First-principles data

Formula & Symmetry & Case & Theory & Remark & Result \\
\hline
O$_6$Sc$_2$W & #136 & point defect Mn$_{\mathrm{Sc}}$ & r2SCAN with HSE06 band edges & further charges may be stable & zero phonon line (electron capture at charge +1) 2.05 eV; relaxation energy (electron capture at charge +1) 0.91 eV; mean phonon energy (electron capture at charge +1) 68 meV; lower bound on the Huang Rhys factor (electron capture at charge +1) 13.3; classical barrier to nonradiative capture (electron capture at charge +1) 0.36 eV; emission peak if radiative (electron capture at charge +1) 1.14 eV \\
Pb2ZrTiO6 & R3m & interstitial Ru & r2SCAN with HSE06 band edges & further charges may be stable & zero phonon line (hole capture at charge +1) 2.11 eV; relaxation energy (hole capture at charge +1) 0.57 eV; mean phonon energy (hole capture at charge +1) 47 meV; lower bound on the Huang Rhys factor (hole capture at charge +1) 12.0; classical barrier to nonradiative capture (hole capture at charge +1) 1.05 eV; emission peak if radiative (hole capture at charge +1) 1.55 eV \\
C$_5$H$_5$AgClN$_3$O$_3$ & #18 & point defect V$_{\mathrm{N}}$, site 4c at 0.07 0.65 0.17 & r2SCAN+rVV10 with HSE06 band edges & - & zero phonon line (hole capture at charge -1) 2.61 eV; relaxation energy (hole capture at charge -1) 0.60 eV; mean phonon energy (hole capture at charge -1) 116 meV; classical barrier to nonradiative capture (hole capture at charge -1) 1.68 eV; emission peak if radiative (hole capture at charge -1) 2.01 eV; emission width at 300 K (hole capture at charge -1) 0.63 eV \\
Al$_2$BaTe$_4$ & #125 & point defect N$_{\mathrm{Te}}$ & r2SCAN+rVV10 with HSE06 band edges & further charges may be stable & zero phonon line (electron capture at charge 0) 1.65 eV; relaxation energy (electron capture at charge 0) 1.00 eV; mean phonon energy (electron capture at charge 0) 26 meV; classical barrier to nonradiative capture (electron capture at charge 0) 0.11 eV; emission peak if radiative (electron capture at charge 0) 0.65 eV; emission width at 300 K (electron capture at charge 0) 0.56 eV \\
MgCdSe2 & R3m & Se on Cd's site & r2SCAN+rVV10 with HSE06 band edges & further charges may be stable & zero phonon line (hole capture at charge -2) 1.68 eV; relaxation energy (hole capture at charge -2) 0.44 eV; mean phonon energy (hole capture at charge -2) 23 meV; lower bound on the Huang Rhys factor (hole capture at charge -2) 18.6; classical barrier to nonradiative capture (hole capture at charge -2) 0.88 eV; emission peak if radiative (hole capture at charge -2) 1.24 eV \\
Al$_4$O$_7$Sn & #31 & point defect Al$_{\mathrm{Sn}}$ & r2SCAN with HSE06 band edges & - & zero phonon line (hole capture at charge -1) 4.39 eV; relaxation energy (hole capture at charge -1) 1.11 eV; mean phonon energy (hole capture at charge -1) 62 meV; lower bound on the Huang Rhys factor (hole capture at charge -1) 18.0; classical barrier to nonradiative capture (hole capture at charge -1) 2.42 eV; emission peak if radiative (hole capture at charge -1) 3.28 eV \\
Al17O21N3 & P1 & Al vacancy, site 1a at 0.0 1.0 0.51 & r2SCAN with HSE06 band edges & further charges may be stable & zero phonon line (electron capture at charge -2) 3.20 eV; relaxation energy (electron capture at charge -2) 1.31 eV; mean phonon energy (electron capture at charge -2) 78 meV; lower bound on the Huang Rhys factor (electron capture at charge -2) 16.8; classical barrier to nonradiative capture (electron capture at charge -2) 0.69 eV; emission peak if radiative (electron capture at charge -2) 1.89 eV \\
γ-tellurium(IV) oxide & - & point defect H$_{\mathrm{i}}$ & r2SCAN with HSE06 band edges & - & zero phonon line (hole capture at charge -1) 2.98 eV; relaxation energy (hole capture at charge -1) 2.16 eV \\
yttrium metaborate & #72 & point defect Zr$_{\mathrm{Y}}$ & r2SCAN with HSE06 band edges & - & zero phonon line (hole capture at charge 0) 4.44 eV; relaxation energy (hole capture at charge 0) 0.97 eV; mean phonon energy (hole capture at charge 0) 93 meV; lower bound on the Huang Rhys factor (hole capture at charge 0) 10.5; classical barrier to nonradiative capture (hole capture at charge 0) 3.09 eV; emission peak if radiative (hole capture at charge 0) 3.47 eV \\
C$_{21}$H$_{14}$BrClN$_2$ & #2 & point defect V$_{\mathrm{H}}$, site 2i at 0.3 0.9 0.09 & r2SCAN+rVV10 with HSE06 band edges & further charges may be stable & zero phonon line (hole capture at charge -1) 3.21 eV; relaxation energy (hole capture at charge -1) 0.50 eV; mean phonon energy (hole capture at charge -1) 104 meV; classical barrier to nonradiative capture (hole capture at charge -1) 3.68 eV; emission peak if radiative (hole capture at charge -1) 2.71 eV; emission width at 300 K (hole capture at charge -1) 0.55 eV \\
antimony thiophosphate & #2 & point defect Te$_{\mathrm{Sb}}$, site 2i at 0.14 0.98 0.34 & r2SCAN+rVV10 with HSE06 band edges & - & zero phonon line (electron capture at charge 0) 1.41 eV; relaxation energy (electron capture at charge 0) 0.71 eV; mean phonon energy (electron capture at charge 0) 29 meV; lower bound on the Huang Rhys factor (electron capture at charge 0) 24.9; classical barrier to nonradiative capture (electron capture at charge 0) 0.17 eV; emission peak if radiative (electron capture at charge 0) 0.70 eV \\
Ag$_3$BiS$_3$ & #14 & point defect V$_{\mathrm{S}}$, site 4e at 0.44 0.66 0.6 & r2SCAN with HSE06 band edges & further charges may be stable & zero phonon line (hole capture at charge -2) 1.38 eV; relaxation energy (hole capture at charge -2) 0.38 eV; mean phonon energy (hole capture at charge -2) 13 meV; lower bound on the Huang Rhys factor (hole capture at charge -2) 29.2; classical barrier to nonradiative capture (hole capture at charge -2) 0.66 eV; emission peak if radiative (hole capture at charge -2) 1.00 eV \\
zircon-type ScVO4 & I41/amd & interstitial V & r2SCAN with HSE06 band edges & further charges may be stable & zero phonon line (hole capture at charge +2) 2.31 eV; relaxation energy (hole capture at charge +2) 0.59 eV; mean phonon energy (hole capture at charge +2) 77 meV; lower bound on the Huang Rhys factor (hole capture at charge +2) 7.6; classical barrier to nonradiative capture (hole capture at charge +2) 1.25 eV; emission peak if radiative (hole capture at charge +2) 1.72 eV \\
Li$_4$O$_5$U & #87 & point defect Co$_{\mathrm{U}}$ & r2SCAN with HSE06 band edges & further charges may be stable & zero phonon line (electron capture at charge -1) 2.14 eV; relaxation energy (electron capture at charge -1) 0.90 eV; mean phonon energy (electron capture at charge -1) 66 meV; lower bound on the Huang Rhys factor (electron capture at charge -1) 13.6; classical barrier to nonradiative capture (electron capture at charge -1) 0.42 eV; emission peak if radiative (electron capture at charge -1) 1.24 eV \\
CdI2-type nickel(IV) oxide & - & point defect F$_{\mathrm{O}}$ & r2SCAN+rVV10 with HSE06 band edges & further charges may be stable & zero phonon line (hole capture at charge 0) 1.48 eV; relaxation energy (hole capture at charge 0) 0.12 eV; emission peak if radiative (hole capture at charge 0) 1.36 eV; emission width at 300 K (hole capture at charge 0) 0.19 eV \\
CdF$_6$Pd & #148 & point defect H$_{\mathrm{i}}$ & r2SCAN with HSE06 band edges & - & zero phonon line (hole capture at charge 0) 2.45 eV; relaxation energy (hole capture at charge 0) 1.19 eV; emission peak if radiative (hole capture at charge 0) 1.26 eV; emission width at 300 K (hole capture at charge 0) 0.65 eV \\